DFT results

| Crystal | Symmetry | Case | Method | Isotropic ¹⁴N hfcc [MHz] | ¹⁴N anisotropic hyperfine constant b (A∥ = a + 2b) [MHz] | C_Q(¹⁴N) [MHz] | Voronoi atomic spin population ρ [electrons] |
|---|---|---|---|---|---|---|---|
| wurtzite AlN | P63mc | B on Al's site next to C on N's site, charge 0, spin 1/2, about C1 symmetry, nucleus: N with 4 Al at 1.87 to 1.90 Å, 3.04 Å from the atom with the most spin | PBEsol on HSE06 geometries | 5.09 | 3.05 | 0.40 | 0.058 |